DFT results

At the DFT-PBEsol level, C2 Cr1 Ti1 [R-3m] (-1.6% (0001) biaxial strain) shows a strain perpendicular to the (0001) plane of 0.993 %.
At the DFT-PBEsol level, BaTl2 [P63/mmc] (+1.5% biaxial strain in the (0001) plane) shows a strain perpendicular to the (0001) plane of -0.995 %.
According to DFT (LDA), MnNiP [P-62m] (-1.5% biaxial strain in the (0001) plane) has a strain perpendicular to the (0001) plane of 1.636 %.
According to DFT (r2SCAN), Al2 C4 Ta1 Ti5 [P3m1] (-1.2% (0001) biaxial strain) has a strain perpendicular to the (0001) plane of 0.684 %.
According to DFT-PBE, Ag1 Cl2 Cu1 [P3m1] (-2.4% (0001) biaxial strain) has a strain perpendicular to the (0001) plane of 2.415 %.
According to r²SCAN+D3(BJ), Hf1 S4 Ti1 [P-3m1] (-1% (0001) biaxial strain) has a strain perpendicular to the (0001) plane of 0.423 %.
According to DFT (r2SCAN), Pb2SnNb3O9 [P-3m1] (+1.6% biaxial strain in the (0001) plane) has a strain perpendicular to the (0001) plane of -2.527 %.
According to DFT-PBEsol, Al2 Ga1 In2 N5 [R3m] (-2.4% (0001) biaxial strain) has a strain perpendicular to the (0001) plane of 1.206 %.
According to DFT-PBEsol, 21R-SiC (-1.6% (0001) biaxial strain) has a strain perpendicular to the (0001) plane of 0.350 %.
According to rev-vdW-DF2, Mo1 Te4 W1 [P-3m1] (-1.5% (0001) biaxial strain) has a strain perpendicular to the (0001) plane of 0.775 %.
According to DFT-PBEsol, ScZnAlO4 [R3m] (+2% biaxial strain in the (0001) plane) has a strain perpendicular to the (0001) plane of -1.732 %.
At the DFT-PBEsol level, Pb4 S3 Se1 [R-3m] (-1% (0001) biaxial strain) shows a strain perpendicular to the (0001) plane of 1.089 %.